Calculated properties

DFT (r2SCAN) run on Tl4CaPu3O12 (Im-3m, cubic) finished: me* (DOS) = 6.7 m_e, effective density of states for electrons at T = 300 K = 4.4e+20 cm^-3, CB1–CB2 separation within the CBM spin channel = 0.00 eV, energy offset to the CBM of the other spin channel = 1.09 eV, mh* = 1.5 m_e, mdh* = 1.4 m_e